Formula  Symmetry  System  Theory  Remark  γ_surf [J m-2]
Pd8Au2Te  C2/m  (110) surface, 7.8 Å film  HSE  doubtful: it includes the strain energy of another functional's geometry  1.30
SnAg6Mg8(11-20)  R-3  film 8.0 angstroms in thickness  HSE  doubtful: it includes the strain energy of another functional's geometry  0.73
rhenium trioxide(10-10)  P6/mmm  film 9.3 angstroms in thickness  LDA  doubtful: it includes the strain energy of another functional's geometry  1.41
Ni3Pt3Mo(0001)  P6_3/m  film 4.3 angstroms in thickness  SevenNet-l3i5 (machine-learned potential)  -  1.47
Fe5Si(11-20)  P-3m1  film 5.9 angstroms in thickness  GGA-PBEsol  -  2.74
Zn3Mg2Se4Te(11-20)  R3m  film 6.2 angstroms in thickness  r²SCAN  -  0.40
Ag3AsS4  Pmn21  (100) surface, 15.5 Å film  LDA  doubtful: it includes the strain energy of another functional's geometry  0.42
PdCuSn  I4/mmm  (001) surface, 20.3 Å film  GGA-PBEsol  -  0.89
BaAu2InSn  P4/nmm  (110) surface, 9.8 Å film  GGA-PBEsol  -  0.67
Au8PdMg2(001)  C2/m  film 6.2 angstroms in thickness  GGA-PBEsol  -  1.29
Ag3Al7  C2/m  (110) surface, 11.5 Å film  HSEsol  doubtful: it includes the strain energy of another functional's geometry  1.02
MgCa4(101)  I4/m  film 11.1 angstroms in thickness  HSE  doubtful: it includes the strain energy of another functional's geometry  0.60
Pt2Ag5  C2/m  (001) surface, 12.4 Å film  EAM (force field)  -  1.06
Cu2AgPt(110)  P4/mmm  film 5.9 angstroms in thickness  PET-OMat-S (machine-learned potential)  -  1.45
Al5InAs6(100)  C2  film 6.1 angstroms in thickness  HSE  doubtful: it includes the strain energy of another functional's geometry  0.84
Ir5InGa4  P4/mmm  (110) surface, 8.5 Å film  GGA-PBEsol  -  1.63
Y3Se2S2(001)  C2/m  film 20.4 angstroms in thickness  GGA-PBEsol  -  0.52
TiMgN2(10-10)  R-3m  film 3.5 angstroms in thickness  GGA-PBEsol  -  2.37
hafnium mononitride(10-10)  P6_3/mmc  film 10.8 angstroms in thickness  PET-OMat-S (machine-learned potential)  -  1.54
TiRhCu2  I4/mmm  (100) surface, 7.1 Å film  rMS-RPBEl  doubtful: it includes the strain energy of another functional's geometry  2.16
wolframite-type gallium tantalate(010)  -  film 16.7 angstroms in thickness  r2SCAN+rVV10  -  1.72
Ta6Nb  R-3  (10-11) surface, 8.2 Å film  SCAN+rVV10  doubtful: it includes the strain energy of another functional's geometry  2.92
Zn2Cu4Y(101)  I4/mmm  film 7.8 angstroms in thickness  r²SCAN  -  1.59
Ti5Pd  Cmmm  (100) surface, 4.4 Å film  HSE  doubtful: it includes the strain energy of another functional's geometry  1.89
Pb3S2Se(100)  Immm  film 10.5 angstroms in thickness  r²SCAN  -  0.52
RuTi3(110)  P4/mmm  film 8.6 angstroms in thickness  HSE  doubtful: it includes the strain energy of another functional's geometry  2.04
Zn4Rh5Si(101)  P4/mmm  film 11.6 angstroms in thickness  HISS  doubtful: it includes the strain energy of another functional's geometry  2.16
AgW6(10-10)  R-3  film 10.3 angstroms in thickness  PET-OMAD-S (machine-learned potential)  -  2.80
AlCu4Y5(110)  P4/mmm  film 9.7 angstroms in thickness  PET-OMat-S (machine-learned potential)  -  0.89
CdTe  Pbca  (110) surface, 9.0 Å film  vdW-DF3-opt1  doubtful: it includes the strain energy of another functional's geometry  0.37
NiPd5(110)  P4/mmm  film 5.8 angstroms in thickness  BEEF-vdW  doubtful: it includes the strain energy of another functional's geometry  1.53
HfNiSi2  P4/nmm  (100) surface, 14.6 Å film  TM  doubtful: it includes the strain energy of another functional's geometry  2.36